Calculated properties

Cs$_{2}$InCrI$_{6}$ in Fm$\bar{3}$m by r²SCAN => effective electron mass m$_{n}$* in the direction of lowest mass 1.74 m0, heaviest principal electron mass 16.5 m0, electron DOS mass 9.06 m0, interband spacing to the next-higher band at the electron band edge 0.00 eV, minimum CB to CB+1 separation ΔE$_{min}$ around the CBM 0.00 eV, hole effective mass in the lightest direction 0.25 m0